Task: estimate the PBEsol+DMFT result for monoclinic Mn2FePtNi8 (Cm).
Answer: largest long-lived d-shell local moment in the paramagnetic state 3.564 μ_B and maximum equal-time d-shell moment 3.719 μ_B

Task: estimate the PBEsol+DMFT result for the (110) surface of VRh4Pt4 (I4/mmm) (5.8 Å film).
Answer: largest long-lived d-shell local moment in the paramagnetic state 0.230 μ_B, maximum equal-time d-shell moment 1.817 μ_B and mass enhancement m*/m 1.191